Compound, System, Method, Remark, Result
M-phase (P21/c) HfO2 (011) film with 12 layers of metal ions and vacuum on both sides, unpassivated, one-shot HSE06 on r2SCAN+rVV10 orbitals and geometries, not checked against measurements; the k-mesh can miss a band edge, Eea relative to the bulk conduction-band edge (mean of both sides) 1.34 eV
unsupported 6-cation-layer (001) slab cleaved from ferroelectric o-Hf0.5Zr0.5O2 (Pca21), "polar axis c, Hf and Zr in alternate planes, at -3% biaxial strain, with 1 × (OH⁻ added on the positive face and H⁺ added on the negative face) per 25 Å² cell", one-shot HSE06 on r2SCAN+rVV10 orbitals and geometries, not checked against measurements; sensitive to the arrangement of H; the k-mesh can miss a band edge, "EA (bulk band edge, positive polar face) 1.68 eV; electron affinity χ of the negatively poled surface, referenced to the bulk conduction band minimum 2.31 eV"
freestanding (101)-oriented tetragonal ZrO2 (P42/nmc) thin film with a thickness of 5 cation layers, "reference cell for hkl: 3.6 × 3.6 × 5.2 Å, adsorbate loading per face: 1 HCl per 45 Å²", one-shot HSE06 on r2SCAN+rVV10 orbitals and geometries, not checked against measurements; sensitive to the arrangement of H; the k-mesh can miss a band edge, Eea relative to the bulk conduction-band edge (mean of both sides) 3.06 eV